NaAg$_{3}$S$_{2}$ (sodium silver sulfide) [Fd$\bar{3}$m, No. 227] was studied in DFT (r2SCAN), where its shear modulus of elasticity equals 12.4 GPa, its E equals 33.3 GPa, its Poisson's ratio (μ) equals 0.34, its ρ$_{calc}$ equals 5.71 g/cm^3, its hydrostatic bulk modulus equals 34.8 GPa and its A^U equals 0.03.
Mg$_{2}$InVN$_{4}$ (magnesium indium vanadium nitride) [Pmn2$_{1}$, No. 31] was studied in DFT (r2SCAN), where its mean atoms-in-molecules (AIM) charge on Mg equals 1.70 e, its mean atoms-in-molecules (AIM) charge on In equals 1.56 e, its mean atoms-in-molecules (AIM) charge on V equals 2.00 e and its mean atoms-in-molecules (AIM) charge on N equals -1.74 e.
C12H10CdN2O8 [P2/c] was studied in r2SCAN+rVV10, where its effective mass of electrons along the crystallographic c axis equals 1.6 m0 and its b-axis electron effective mass equals 3.9 m0.
the Pt-Au-Ga compound Pt$_{9}$AuGa$_{2}$ [P4/mmm, No. 123] was studied in DFT (r2SCAN), where its mean atoms-in-molecules (AIM) charge on Pt equals -0.23 e, its mean atoms-in-molecules (AIM) charge on Au equals 0.03 e and its mean atoms-in-molecules (AIM) charge on Ga equals 1.03 e.